Calculated properties

orthorhombic hafnium(IV) oxide (space group Pmn21) by r2SCAN shifted to the HSE06 gap => static refractive index n(0) 2.09, ε_inf 4.38, refractive index at 589 nm 2.13, double refraction at long wavelengths 0.051, Δn(589 nm) 0.053, νd 50; vs experimental value: HfO2 (phase not stated): refractive index = 1.95 (infrared), electronic permittivity = 4 (refractive index squared)
K-struvite (KMgPO4·6H2O) by r2SCAN+rVV10 => mass per unit volume 1.94 g/cm3
rhombohedral Mg2Rh3As (space group R-3m) by DFT-r2SCAN => C11 241 GPa, C12 93.4 GPa, C13 108 GPa, C33 283 GPa, C44 54.6 GPa, C14 17.1 GPa
orthorhombic La5Sn2Si2 (space group Cmce) by DFT-r2SCAN => saturation magnetisation μ_0M_s 0.043 T, spin polarization of the density of states at the Fermi level 10 %